Compound & Space group & Method & Remark & ΔE$_{mix}$ vs. I4/mmm CrIr$_{8}$ and I4/mmm CrZn$_{8}$ [meV per atom] \\
\hline
CrZn$_{7}$Ir & Imm2 & DFT (LDA) & doubtful: it includes the strain energy of another functional's geometry & -59.38 \\